First-principles data

| crystal | space group | system | theory | result |
|---|---|---|---|---|
| ScRh3B2 | P6/mmm | +3% shear strain between [0001] and [1-100] | r2SCAN | lowest ω_opt(Γ) (< 0 if imaginary) -26.68 cm⁻¹ |
| PtCuAl₂ | Cmme, orthorhombic | - | PBEsol | lowest ω_opt(Γ) (< 0 if imaginary) 88.48 cm⁻¹; λep 0.272; electron mean free path (EMFP) at 300 K 14.55 nm |
| LiLuS₂ | I4₁/amd, tetragonal | - | PET-OMat-S (machine-learned potential) | lowest ω_opt(Γ) (< 0 if imaginary) 75.31 cm⁻¹ |
| AgAl₄ | R3̄m, rhombohedral | +1% uniaxial strain along [11-20] | PET-OMAD-S (machine-learned potential) | lowest ω_opt(Γ) (< 0 if imaginary) 73.35 cm⁻¹ |
| NiAs-type BaO | P6₃/mmc, hexagonal | -2% biaxial strain in the (10-10) plane | AM05 | lowest ω_opt(Γ) (< 0 if imaginary) 88.29 cm⁻¹ |
| ordered Mg₀.₄Cd₀.₆Se | I4̄m2, tetragonal | +1% biaxial strain in the (001) plane, other dimensions held | PBEsol | lowest ω_opt(Γ) (< 0 if imaginary) 35.72 cm⁻¹ |
| InCl₂Br | C2/m, monoclinic | - | rVV10 | lowest ω_opt(Γ) (< 0 if imaginary) 52.67 cm⁻¹ |
| InAl₂As₂P | Pm, monoclinic | - | PBEsol | lowest ω_opt(Γ) (< 0 if imaginary) 51.78 cm⁻¹; one-third of the trace of the high-frequency dielectric tensor 10.13; direction-averaged n(0) 3.182 |
| ordered AlP₀.₈As₀.₂ | I4̄m2, tetragonal | - | GFN1-xTB (tight binding) | lowest ω_opt(Γ) (< 0 if imaginary) 70.66 cm⁻¹ |
| Ti₂ZrS₃Se₃ | P3m1, trigonal | at 2 GPa | rVV10 | lowest ω_opt(Γ) (< 0 if imaginary) 30.50 cm⁻¹ |
| Ba₂PtCu | R3m, rhombohedral | - | PBEsol | lowest ω_opt(Γ) (< 0 if imaginary) 54.28 cm⁻¹; phonon resistivity ρph perpendicular to c at T = 300 K 41.84 uOhm cm; c-axis ρe-ph at 300 K 41.35 uOhm cm; λep 0.365; electron mean free path (EMFP) at 300 K 5.056 nm |
| ordered CdS₀.₈Se₀.₂ | Imm2, orthorhombic | - | PBEsol | lowest ω_opt(Γ) (< 0 if imaginary) 36.44 cm⁻¹; Tr(κL)/3 at 300 K 8.870 W/m·K; isotropic average of the lattice thermal conductivity tensor at 300 K in the absence of isotopic disorder 9.104 W/m·K |
| Sc2InAl2N5 | R-3m | -2.4% biaxial strain in the (0001) plane | r2SCAN | lowest ω_opt(Γ) (< 0 if imaginary) 106.6 cm⁻¹; Tr(κL)/3 at 300 K 17.41 W/m·K; in-plane (⊥ c) lattice thermal conductivity at 300 K 21.48 W/m·K; lattice contribution to the c-axis thermal conductivity at 300 K 9.260 W/m·K; isotropic average of the lattice thermal conductivity tensor at 300 K in the absence of isotopic disorder 17.42 W/m·K |
| ordered Hg₀.₄Cd₀.₆S₀.₈Se₀.₂ | R3m, rhombohedral | - | Stillinger-Weber (force field) | lowest ω_opt(Γ) (< 0 if imaginary) 38.47 cm⁻¹ |
| Ca₂OS | R3̄m, rhombohedral | - | optB88-vdW | lowest ω_opt(Γ) (< 0 if imaginary) 167.8 cm⁻¹ |
| Nb₂RuAg | P4/mmm, tetragonal | on the lattice of Nb2RuNi | PET-OMat-S (machine-learned potential) | lowest ω_opt(Γ) (< 0 if imaginary) 162.4 cm⁻¹ |